First-principles data

## L12 Fe3Ge, Re(Fe), with 16.7% rhenium
HISS results
electronic density of states near the Fermi level (within about 0.4 eV): 0.228 states/eV per atom
spin polarization near E_F: -9.40 %
total spin moment per cell: 14.84 μ_B
max. atomic spin moment m_s: 3.166 μ_B

## Al6PAs5 (space group C2), (100) surface, 6.0 Å film
vdW-DF-cx results
E_vac − E_CBM: 4.98 eV

## Mg2CdZnSe4 (010) (space group Cm, monoclinic), 4.2 Å thick film
DFT-PBEsol results
E_vac − E_CBM: 3.48 eV

## Ag3SbTe4 (space group C2/m, monoclinic)
HISS results
electronic density of states near the Fermi level (within about 0.4 eV): 0.362 states/eV per atom

## Ba5Sb3 (space group P63/mcm, hexagonal), V(Sb)[0], periodic cell with 32 atoms
DFT-PBEsol results
electronic density of states near the Fermi level (within about 0.4 eV): 0.689 states/eV per atom

## CaMg2S3 (space group P-3m1, trigonal), Cu(i)[0], periodic cell with 24 atoms
PBEsol+U results
remark: doubtful
total spin moment per cell: 0.003 μ_B
max. atomic spin moment m_s: 0.000 μ_B

## In2Ga2Se5Te (space group Cm)
rVV10 results
atomic volume: 28.2 A^3/atom

## Ba6Ni5O15 (space group R32, rhombohedral)
PBEsol+U results
max. atomic spin moment m_s: 1.769 μ_B

## Rh2O3(II)-type aluminium oxide
WC results
remark: doubtful: it includes the strain energy of another functional's geometry
formation energy per atom: -3.10 eV atom⁻¹
measured: Al2O3 (α, R-3c): formation enthalpy -1675.7 kJ/mol

## V3Pt4Ni (space group Pmmm, orthorhombic), v(Pt)[0] (next to 4 Ni, 4 Pt and 4 V), periodic cell with 32 atoms
DFT-r2SCAN results
electronic density of states near the Fermi level (within about 0.4 eV): 0.994 states/eV per atom

## Mn2RuZnN (space group P4/mmm, tetragonal), V(Ru)[0], 40-atom supercell, referenced to the pure elements
r²SCAN+rVV10 results
remark: doubtful: it includes the strain energy of another functional's geometry
formation energy: 0.27 eV

## Zr5Ru (space group P4/mmm, tetragonal), V(Zr)[0] (site 2 of 3), periodic cell with 24 atoms
DFT-r2SCAN results
mean radial shift ⟨Δr⟩ of the defect's first neighbours (negative if inward): 0.012 Å
maximum host-atom displacement: 0.271 Å

## SrIn2N2 (space group P63/mmc, hexagonal), In(Sr)[0], 40-atom supercell, referenced to the pure elements
DFT-r2SCAN results
remark: doubtful
formation energy: 3.24 eV

## Ba4Au3 (space group R-3m), (0001) surface, 9.1 Å film
r²SCAN+rVV10 results
electronic density of states near the Fermi level (within about 0.2 eV): 1.064 states/eV per atom

## C40 tantalum disilicide (11-20), 7.9 Å thick film
DFT (LDA) results
electronic density of states near the Fermi level (within about 0.2 eV): 0.514 states/eV per atom

## HgGaSbTe (11-20) (space group R3m, rhombohedral), 8.9 Å thick film
DFT (LDA) results
remark: doubtful: it includes the strain energy of another functional's geometry
surface energy σ: 0.40 J/m2

## Hf3Zr2V3N8 (space group R3m, rhombohedral)
optB88-vdW results
remark: doubtful: it includes the strain energy of another functional's geometry
formation energy per atom: -1.62 eV atom⁻¹

## Mn3Co2 (001) (space group C2/c, monoclinic), 8.7 Å thick film
DFT-PBEsol results
remark: doubtful
net magnetization: 0.81 μ_B/atom

## FeRhCoGa (110) (space group F-43m, cubic), 8.2 Å thick film
HISS results
remark: doubtful: the cells may be in different spin or electronic states, so their differences needn't come from the stated change
electronic density of states near the Fermi level (within about 0.2 eV): 0.259 states/eV per atom
spin polarization near E_F: 19.71 %
max. atomic spin moment m_s: 3.493 μ_B

## Mg3Pd2In (110) (space group P4/mmm, tetragonal), 4.4 Å thick film
HISS results
remark: doubtful: it includes the strain energy of another functional's geometry
surface energy σ: 0.99 J/m2

## Cs2PbGeSb2 (space group Cm, monoclinic)
DFT-r2SCAN results
average electron effective mass: 0.97 mₑ

## Ag3Rh3Co6Al4 (space group Cm, monoclinic)
PBEsol+DMFT results
maximum long-time d-shell magnetic moment in the paramagnetic phase: 1.285 μ_B
highest instantaneous on-site magnetic moment of the d electrons: 1.766 μ_B
quasiparticle mass enhancement: 2.938

## FeAl2 (space group Fd-3m), Ga substituting for Al (14-fold site), 1 in 16
DFT-PBEsol results
remark: doubtful
max. atomic spin moment m_s: 0.623 μ_B

## ordered Sn0.75Ge0.25O2 (space group C222, orthorhombic), V(Sn)[0] (site 1 of 2), periodic cell with 36 atoms
TPSS results
total spin moment per cell: 4 μ_B
max. atomic spin moment m_s: 0.623 μ_B

## Ba2Rh3IrSn4 (space group P-4m2, tetragonal), Ir(i)[0], 30-atom supercell, referenced to the pure elements
r²SCAN+SOC results
remark: doubtful: it includes the strain energy of another functional's geometry
formation energy: 1.75 eV

## ScMnRh2 (space group Fm-3m, cubic), Au(Rh), site fraction 1/16
DFT-PBEsol results
remark: doubtful
total spin moment per cell: 36.06 μ_B

## Hf2TiV2Se10 (space group P-3m1), neutral Ti-on-Hf antisite, 45-atom cell, from the pure elements
r²SCAN+D3(BJ) results
remark: doubtful: it includes the strain energy of another functional's geometry
formation energy: 0.73 eV

## CrPt6Cu (space group Fm-3m, cubic), V(Cu)[0], periodic cell with 32 atoms
BEEF-vdW results
remark: doubtful
total spin moment per cell: 10.76 μ_B

## Hf2AlC MAX phase (10-10), 5.6 Å thick film
DFT-r2SCAN results
average nearest-neighbour interatomic distance: 2.348 Å
vertical distance between the film's topmost and bottommost nuclei: 5.423 Å
smallest interatomic separation: 2.184 Å

## Ba2Rh5Ge4 (space group Fmmm, orthorhombic), N(i)[0], periodic cell with 33 atoms
DFT-r2SCAN results
maximum host-atom displacement: 0.198 Å

## LaRh2P2 (space group P3221), neutral H interstitial, 30-atom cell
DFT-HSE06 results
electronic density of states near the Fermi level (within about 0.4 eV): 0.356 states/eV per atom

## Ba3CaMg (010) (space group Cmcm, orthorhombic), 12.1 Å thick film
HISS results
electronic density of states near the Fermi level (within about 0.2 eV): 1.186 states/eV per atom